Calculated properties

compound, case, method, shortest Nb–F bond length (central atom to ligand) [Å], longest Nb–F distance from the central atom to a ligand [Å], r(Nb-P) [Å], minimum F-Nb-F angle [°], widest F–Nb–F angle [°], narrowest F–Nb–P angle [°]
gaseous NbF5(PMe3), name: pentafluoro(trimethylphosphine)niobium, ωB97X-D3(BJ), 1.861, 1.878, 2.663, 88, 163, 79